According to LDA, perovskite-type SrTiO<sub>3</sub> in which barium replaces 4 of the strontium atoms in 8 formula units (one quasi-random cell, (111) film at -2% biaxial strain, space group C2/c, pseudocubic axes a ≤ b ≤ c, single domain at 0 K and fixed strain) (remark: the same calculation in r2SCAN+rVV10 missed its lab check; a very soft mode makes the permittivity uncertain normal to the film; functionals disagree over twofold along one direction; functionals disagree on whether it's polar; for one orientation of the dopants; its symmetry isn't settled; omits the quantum motion that keeps real SrTiO3 non-polar) has a lower bound on the mean static permittivity of 990, a lower bound on the static permittivity normal to the film of 2300, a lower bound on the static permittivity along a of 1000, a lower bound on the static permittivity along b of 1000 and a lower bound on the static permittivity along c of 970.